Calculated properties

Q: What does RPBE//r²SCAN+rVV10 give for the reaction O(surface) + 2 HF(g) → 2 F(surface) + H2O(g) on rearranged form of fluorinated rutile TiO2(110), with terminal F and bridging F, after replacing 5.2 O per nm² by 2 F each (surface unit cell of 1.15 nm²) (remark: not checked against measurements; a rebuilt layer, which a real surface needn't reach; sensitive to the slab's thickness)?
A: The integral reaction energy at this coverage, averaged from zero coverage is -0.83 eV and the incremental reaction energy, averaged from 3.5 per nm² up to this coverage is -1.14 eV.

Task: estimate the r²SCAN+rVV10 result for the reaction O(surface) + 2 HF(g) → 2 F(surface) + H2O(g) on initially bare amorphous HfO2, after replacing 0.8 O per nm² by 2 F each (1.20 nm² cell) (remark: not checked against measurements; one patch of a glass that a learned potential made).
Answer: integral reaction energy at this coverage, averaged from zero coverage -3.09 eV

Task: estimate the RPBE//r²SCAN+rVV10 result for the reaction HCl(g) → HCl(surface, split or whole) on initially clean InP(110) with 2.0 adsorbed HCl molecules per nm² (surface unit cell of 1.47 nm²) (remark: r2SCAN+rVV10 missed its lab check on metals).
Answer: integral reaction energy at this coverage, averaged from zero coverage -1.09 eV and incremental reaction energy, averaged from 0.7 per nm² up to this coverage -1.13 eV

Task: estimate the rev-vdW-DF2//r²SCAN+rVV10 result for the reaction H2O(g) → O(surface) + H2(g) on initially bare Rh(100), after adsorbing 27.9 O per nm² (1.15 nm² cell) (remark: r2SCAN+rVV10 missed its lab check; a rebuilt layer, which a real surface needn't reach).
Answer: integral reaction energy at this coverage, averaged from zero coverage 0.99 eV

Q: What does r²SCAN+rVV10 give for the reaction H(g) → H(surface) on H-covered Al(100) at a coverage of 3.1 H atoms/nm², starting from the clean surface (surface unit cell of 1.27 nm²) (remark: this method missed its lab check)?
A: The integral reaction energy at this coverage, averaged from zero coverage is -2.36 eV.

Task: estimate the RPBE//r²SCAN+rVV10 result for the reaction OH(surface) + HBr(g) → Br(surface) + H2O(g) on hydroxylated α-Al$_2$O$_3$(0001) (15.3 μ-OH nm⁻²) after Br-for-OH substitution at 5.1 nm⁻² (surface unit cell of 1.37 nm²) (remark: not checked against measurements; a rebuilt layer, which a real surface needn't reach).
Answer: integral reaction energy at this coverage, averaged from zero coverage 0.15 eV and incremental reaction energy, averaged from 0.7 per nm² up to this coverage 0.12 eV

Q: What does HSE06//r²SCAN+rVV10 give for the reaction HCl(g) → HCl(surface, split or whole) on Si(100)-p(2×2) + 1.7 HCl/nm², adsorbed on the bare buckled-dimer surface (surface unit cell of 1.18 nm²) (remark: r2SCAN+rVV10 missed its lab check on metals)?
A: The integral reaction energy at this coverage, averaged from zero coverage is -2.78 eV and the incremental reaction energy, averaged from 0.8 per nm² up to this coverage is -2.82 eV.

Q: What does HSE06//r²SCAN+rVV10 give for the reaction O(surface) + 2 HCl(g) → 2 Cl(surface) + H2O(g) on initially bare, fully dehydroxylated (siloxane-bridged) α-quartz SiO$_2$(0001) after loss of 1.4 O/nm² and uptake of 2 Cl per O lost (surface unit cell of 1.44 nm²) (remark: not checked against measurements; a rebuilt layer, which a real surface needn't reach)?
A: The integral reaction energy at this coverage, averaged from zero coverage is 0.38 eV and the incremental reaction energy, averaged from 0.7 per nm² up to this coverage is 0.24 eV.

Task: estimate the rev-vdW-DF2//r²SCAN+rVV10 result for the reaction 1/2 Br2(g) → Br(surface) on initially bare Si0.5Ge0.5(100), with buckled dimers (p(2×2)), after adsorbing 3.3 Br per nm² (surface unit cell of 1.23 nm²) (remark: r2SCAN+rVV10 missed its lab check on metals; one random arrangement of the alloy).
Answer: integral reaction energy at this coverage, averaged from zero coverage -2.04 eV and incremental reaction energy, averaged from 1.6 per nm² up to this coverage -2.09 eV

Q: What does rev-vdW-DF2//r²SCAN+rVV10 give for the reaction 1/2 O2(g) → O(surface) on initially bare Pt(111), after adsorbing 1.2 O per nm² (0.80 nm² cell) (remark: r2SCAN+rVV10 missed its lab check; r2SCAN+rVV10's magnetism here may be an artefact)?
A: The integral reaction energy at this coverage, averaged from zero coverage is -1.30 eV.

Q: What does r²SCAN+rVV10 give for the reaction Br(g) → Br(surface) on initially bare Ag(100), after adsorbing 6.0 Br per nm² (1.33 nm² cell) (remark: this method missed its lab check)?
A: The integral reaction energy at this coverage, averaged from zero coverage is -3.21 eV.

Task: estimate the RPBE//r²SCAN+rVV10 result for the reaction NH3(g) → N(surface) + 3/2 H2(g) on N-covered Cu(100) at a coverage of 7.9 N atoms/nm², starting from the clean surface (surface unit cell of 1.01 nm²) (remark: r2SCAN+rVV10 missed its lab check).
Answer: integral reaction energy at this coverage, averaged from zero coverage 1.72 eV

Q: What does rev-vdW-DF2//r²SCAN+rVV10 give for the reaction Cl(g) → Cl(surface) on (2×2)-O/Ru(0001) (1/4 ML O, hcp) with an additional 11.9 Cl nm⁻² adsorbed (surface unit cell of 1.01 nm²) (remark: r2SCAN+rVV10 missed its lab check; a rebuilt layer, which a real surface needn't reach)?
A: The integral reaction energy at this coverage, averaged from zero coverage is -2.67 eV.

Task: estimate the r²SCAN+rVV10 result for the reaction Cl(g) → Cl(surface) on Cl-covered Ir(111) at a coverage of 1.3 Cl atoms/nm², starting from the clean surface (surface unit cell of 0.76 nm²) (remark: this method missed its lab check).
Answer: integral reaction energy at this coverage, averaged from zero coverage -3.38 eV

Task: estimate the r²SCAN+rVV10 result for the reaction HF(g) → F(surface) + 1/2 H2(g) on F/TiN(100) with 8.4 F atoms nm⁻² adsorbed on the originally clean surface (surface unit cell of 0.71 nm²) (remark: not checked against measurements).
Answer: integral reaction energy at this coverage, averaged from zero coverage -1.57 eV

Task: estimate the rev-vdW-DF2//r²SCAN+rVV10 result for the reaction HCl(g) → HCl(surface, split or whole) on (111)-oriented bixbyite In$_2$O$_3$ hydroxylated to 3.4 bridging OH per nm² and then covered with 0.6 adsorbed HCl per nm² (surface unit cell of 1.78 nm²) (remark: not checked against measurements; a rebuilt layer, which a real surface needn't reach).
Answer: integral reaction energy at this coverage, averaged from zero coverage -1.91 eV